Simulation summary

According to DFT-r2SCAN, the (012) surface plane of orthorhombic BaSr₂TiO₅ in Immm (top layer Sr, then BaTiO₅) has a filled surface-state level above Ev of 0.56 eV and an isotropic part of the surface stress tensor (positive for tension) of 1.2 N/m.

At the r2SCAN+rVV10 level, the (001) surface of Cs3HgBr5 in Pnma (ending in Br over Br and 2 Cs) shows a filled surface-state level above Ev of 0.39 eV and an isotropic part of the surface stress tensor (positive for tension) of -0.1 N/m.